Calculated properties

r2SCAN-D4//ωB97X-D3(BJ) run on the gas-phase dissociative ionization e⁻ + Zn(NCO)2 → Zn(NCO) + NCO⁺ + 2 e⁻ (remark: not checked against measurements) finished: thermochemical threshold energy at 0 K = 15.98 eV